Calculated properties

tetragonal YRhIrGe2 in I-4m2 by r2SCAN meta-GGA → unscreened Drude ħω_p 4.26 eV, minimum unscreened ħω_p over polarizations 3.51 eV, lowest plasmon excitation energy 15.36 eV, solar absorptance αs (opaque) 46 %, visible light transmittance of a 10 nm film 30 %, hyperbolic window width 0.00 eV
orthorhombic CoRuAlSi in Pmmm by r2SCAN meta-GGA → unscreened Drude ħω_p 3.75 eV, minimum unscreened ħω_p over polarizations 3.22 eV, lowest plasmon excitation energy 23.46 eV, solar absorptance αs (opaque) 50 %, visible light transmittance of a 10 nm film 24 %, hyperbolic window width 0.00 eV
cubic CaLa3P4 in Pm-3m by r²SCAN+rVV10 → unscreened Drude ħω_p 2.89 eV, lowest plasmon excitation energy 10.54 eV, solar absorptance αs (opaque) 68 %, visible light transmittance of a 10 nm film 59 %, avg. Im ε_inter for λ from 800 to 2500 nm 6.7
cubic Ca6Ge2ON in Fm-3m by r2SCAN meta-GGA → unscreened Drude ħω_p 2.74 eV, lowest plasmon excitation energy 10.45 eV, solar absorptance αs (opaque) 71 %, visible light transmittance of a 10 nm film 65 %, avg. Im ε_inter for λ from 800 to 2500 nm 2.9
orthorhombic Mg6InGa2 in Immm by r2SCAN meta-GGA → unscreened Drude ħω_p 4.97 eV, minimum unscreened ħω_p over polarizations 4.76 eV, lowest plasmon excitation energy 12.04 eV, −ε′/ε″ (633 nm) 0.83, solar absorptance αs (opaque) 22 %, visible light transmittance of a 10 nm film 15 %
Ti4Zn2O in Fd-3m by r2SCAN meta-GGA → unscreened Drude ħω_p 1.38 eV, lowest plasmon excitation energy 15.63 eV, solar absorptance αs (opaque) 44 %, visible light transmittance of a 10 nm film 20 %, avg. Im ε_inter for λ from 800 to 2500 nm 35
C40 NbSi2 by r2SCAN meta-GGA → unscreened Drude ħω_p 3.44 eV, minimum unscreened ħω_p over polarizations 3.10 eV, lowest plasmon excitation energy 20.62 eV, solar absorptance αs (opaque) 50 %, visible light transmittance of a 10 nm film 17 %, hyperbolic window width 0.00 eV [measured: plasma energy 2.3 eV (optical)]
Ti2GeH in I4/mcm by r2SCAN meta-GGA → unscreened Drude ħω_p 3.34 eV, minimum unscreened ħω_p over polarizations 1.99 eV, lowest plasmon excitation energy 18.43 eV, solar absorptance αs (opaque) 47 %, visible light transmittance of a 10 nm film 23 %, hyperbolic window width 0.00 eV